Computed values

- Al1 Li2 O4 Pr1 (I-42m): r²SCAN shear modulus μ 63 GPa, Young's modulus E 164 GPa
- Fe4 P2 Zr1 (P42/mnm): r²SCAN shear modulus μ 49 GPa, Young's modulus E 134 GPa
- Cd1 Hg1 Pd4 Y1 (Cmmm): DFT-LDA shear modulus μ 58 GPa, Young's modulus E 154 GPa
- BaLaCuS3 (Pnma): r²SCAN shear modulus μ 35 GPa, Young's modulus E 89 GPa
- Ru3 Zn1 (Pbcm): r²SCAN shear modulus μ 102 GPa, Young's modulus E 269 GPa
- Al12 Gd12 O35 (P1): r²SCAN shear modulus μ 119 GPa, Young's modulus E 297 GPa
- Al8 Ni9 Si8 (F-43m): r²SCAN shear modulus μ 79 GPa, Young's modulus E 205 GPa
- F8 Ga3 Rb1 (P-1): r2SCAN+rVV10 shear modulus μ 9 GPa, Young's modulus E 21 GPa